A neutral As vacancy defect in Y8As3Te4Se [R-3m] (calculated in a cell of 32 atoms) was studied in DFT-r2SCAN, where its mean outward displacement of first-shell atoms from the defect site equals 0.003 angstrom and its maximum host-atom displacement Δr_max equals 0.054 angstrom. Within DFT-r2SCAN, a neutral C vacancy defect in HfZr4C4 [I4/m] (calculated in a cell of 36 atoms) is found to have a mean outward displacement of first-shell atoms from the defect site of 0.086 angstrom and a maximum host-atom displacement Δr_max of 0.094 angstrom. Within DFT-PBEsol, a neutral Mn-on-Ni antisite (next to 4 Fe, 4 Mn, 2 Ni and 2 Pd) in Mn2Fe4PdNi5 [P2/m] (24-atom cell) (remark: doubtful) is found to have a mean outward displacement of first-shell atoms from the defect site of 0.001 angstrom and a maximum host-atom displacement Δr_max of 0.022 angstrom. Within DFT-r2SCAN, a neutral Si vacancy defect (site 5 of 6) in Ir3Ni5Si8 [Cm] (calculated in a cell of 32 atoms) is found to have a mean outward displacement of first-shell atoms from the defect site of -0.001 angstrom and a maximum host-atom displacement Δr_max of 0.220 angstrom. Within DFT-r2SCAN, neutral Sc on the Y site in YScSe2 [P-3m1] (calculated in a cell of 36 atoms) is found to have a mean outward displacement of first-shell atoms from the defect site of -0.062 angstrom and a maximum host-atom displacement Δr_max of 0.063 angstrom. A neutral Sc-on-Al antisite in Sc4AgZn2Al [R-3m] (32-atom cell) was studied in DFT-r2SCAN, where its mean outward displacement of first-shell atoms from the defect site equals 0.096 angstrom and its maximum host-atom displacement Δr_max equals 0.132 angstrom. Within DFT-r2SCAN, a neutral Ag vacancy defect (next to 10 Ag and 2 Rh) in RhAg8 [I4/mmm] (calculated in a cell of 27 atoms) is found to have a mean outward displacement of first-shell atoms from the defect site of -0.038 angstrom and a maximum host-atom displacement Δr_max of 0.130 angstrom. Neutral Zn on the Au site in RhAu2Zn3 [P4/mmm] (calculated in a cell of 24 atoms) was studied in DFT-r2SCAN, where its mean outward displacement of first-shell atoms from the defect site equals -0.020 angstrom and its maximum host-atom displacement Δr_max equals 0.182 angstrom. A neutral Ag vacancy (next to 8 Ag, 2 Au and 1 Sn) in Au3Ag7Sn [P3m1] (33-atom cell) was studied in DFT-r2SCAN, where its mean outward displacement of first-shell atoms from the defect site equals -0.037 angstrom and its maximum host-atom displacement Δr_max equals 0.079 angstrom. A neutral Sr vacancy defect in Sr4PbSe5 [I4/m] (calculated in a cell of 30 atoms) was studied in DFT-HSE06, where its mean outward displacement of first-shell atoms from the defect site equals 0.162 angstrom and its maximum host-atom displacement Δr_max equals 0.477 angstrom. A neutral Te vacancy defect (next to 4 Zn) in Cd4Zn4S5Te3 [P3m1] (calculated in a cell of 48 atoms) was studied in DFT-r2SCAN, where its mean outward displacement of first-shell atoms from the defect site equals -0.383 angstrom and its maximum host-atom displacement Δr_max equals 0.639 angstrom. Within DFT-r2SCAN, a neutral Fe vacancy in MnFe2Rh9 [P4/mmm] (48-atom cell) (remark: not the ground state) is found to have a mean outward displacement of first-shell atoms from the defect site of -0.030 angstrom and a maximum host-atom displacement Δr_max of 0.040 angstrom. Within DFT-r2SCAN, neutral In on the P site (site 2 of 3) in In2PSb [P3m1] (calculated in a cell of 36 atoms) is found to have a mean outward displacement of first-shell atoms from the defect site of 0.156 angstrom and a maximum host-atom displacement Δr_max of 0.169 angstrom. Within DFT-r2SCAN, a neutral P vacancy (site 1 of 2) in Ga3PAsSb [P1] (24-atom cell) is found to have a mean outward displacement of first-shell atoms from the defect site of -0.139 angstrom and a maximum host-atom displacement Δr_max of 0.719 angstrom. Within DFT-r2SCAN, a neutral Ni-on-As antisite in NiZnAs [F-43m] (24-atom cell) is found to have a mean outward displacement of first-shell atoms from the defect site of 0.052 angstrom and a maximum host-atom displacement Δr_max of 0.115 angstrom. Within DFT-r2SCAN, a neutral In vacancy defect in InAlAsSb [Pmn21] (calculated in a cell of 32 atoms) is found to have a mean outward displacement of first-shell atoms from the defect site of -0.223 angstrom and a maximum host-atom displacement Δr_max of 0.294 angstrom. Within DFT-r2SCAN, neutral In on the Sb site (site 2 of 4) in InGa4PSb4 [R3m] (calculated in a cell of 30 atoms) is found to have a mean outward displacement of first-shell atoms from the defect site of -0.033 angstrom and a maximum host-atom displacement Δr_max of 0.050 angstrom. Neutral Al on the Hf site in Hf2IrAl3 [R-3m] (calculated in a cell of 24 atoms) was studied in DFT-r2SCAN, where its mean outward displacement of first-shell atoms from the defect site equals -0.016 angstrom and its maximum host-atom displacement Δr_max equals 0.168 angstrom. Within DFT-r2SCAN, a neutral Pd vacancy in PdNi3GeSi3 [Pm] (32-atom cell) is found to have a mean outward displacement of first-shell atoms from the defect site of -0.081 angstrom and a maximum host-atom displacement Δr_max of 0.199 angstrom. A neutral S vacancy (site 2 of 3) in ZrS2 [C2/m] (36-atom cell) was studied in DFT-r2SCAN, where its mean outward displacement of first-shell atoms from the defect site equals 0.399 angstrom and its maximum host-atom displacement Δr_max equals 0.415 angstrom. A neutral Pd vacancy defect (site 4 of 4) in Pd4Te5S3 [P3m1] (calculated in a cell of 36 atoms) was studied in r2SCAN+rVV10, where its mean outward displacement of first-shell atoms from the defect site equals 0.272 angstrom and its maximum host-atom displacement Δr_max equals 0.608 angstrom. A neutral P vacancy defect (site 5 of 7) in In2Ga2Al3P7 [R3m] (calculated in a cell of 42 atoms) was studied in DFT-r2SCAN, where its mean outward displacement of first-shell atoms from the defect site equals -0.293 angstrom and its maximum host-atom displacement Δr_max equals 0.509 angstrom. A neutral As vacancy defect (site 2 of 3) in La2RuPt3As4 [P-4m2] (calculated in a cell of 30 atoms) was studied in DFT-r2SCAN, where its mean outward displacement of first-shell atoms from the defect site equals 0.052 angstrom and its maximum host-atom displacement Δr_max equals 0.157 angstrom. Within DFT-HSE06, a neutral Se vacancy defect in Cd3Se2Te [I-4m2] (calculated in a cell of 30 atoms) is found to have a mean outward displacement of first-shell atoms from the defect site of -0.284 angstrom and a maximum host-atom displacement Δr_max of 0.690 angstrom. A neutral In vacancy defect (site 2 of 8) in In4P2AsSb [Cm] (calculated in a cell of 32 atoms) was studied in DFT-r2SCAN, where its mean outward displacement of first-shell atoms from the defect site equals -0.349 angstrom and its maximum host-atom displacement Δr_max equals 0.849 angstrom. Within DFT-r2SCAN, a neutral Zr vacancy defect in ZrTa2Nb3 [P4/mmm] (calculated in a cell of 24 atoms) is found to have a mean outward displacement of first-shell atoms from the defect site of -0.013 angstrom and a maximum host-atom displacement Δr_max of 0.066 angstrom. Within DFT-PBEsol, a neutral Zr vacancy defect in SnZrCl6 [R-3] (calculated in a cell of 32 atoms) is found to have a mean outward displacement of first-shell atoms from the defect site of 0.173 angstrom and a maximum host-atom displacement Δr_max of 0.492 angstrom. A neutral N vacancy defect (next to 3 Al and 1 Y) in YGaAl6N8 [P-42m] (calculated in a cell of 32 atoms) was studied in DFT-r2SCAN, where its mean outward displacement of first-shell atoms from the defect site equals -0.005 angstrom and its maximum host-atom displacement Δr_max equals 0.237 angstrom. Within DFT-r2SCAN, a neutral Ni vacancy defect (site 2 of 4) in ScNi8Au3 [R3m] (calculated in a cell of 36 atoms) is found to have a mean outward displacement of first-shell atoms from the defect site of -0.047 angstrom and a maximum host-atom displacement Δr_max of 0.062 angstrom. Within DFT-r2SCAN, a neutral Pd vacancy defect (next to 8 Pd and 4 Y) in CaYPd6 [P4/mmm] (calculated in a cell of 32 atoms) is found to have a mean outward displacement of first-shell atoms from the defect site of -0.025 angstrom and a maximum host-atom displacement Δr_max of 0.061 angstrom. Within DFT-r2SCAN, a neutral Ge vacancy defect (site 2 of 3) in Ge5Si7 [P2] (calculated in a cell of 48 atoms) is found to have a mean outward displacement of first-shell atoms from the defect site of -0.195 angstrom and a maximum host-atom displacement Δr_max of 0.273 angstrom. Within DFT-r2SCAN, a neutral Zr vacancy defect (site 2 of 5) in HfZr5NbN7 [R3m] (calculated in a cell of 42 atoms) is found to have a mean outward displacement of first-shell atoms from the defect site of 0.083 angstrom and a maximum host-atom displacement Δr_max of 0.199 angstrom.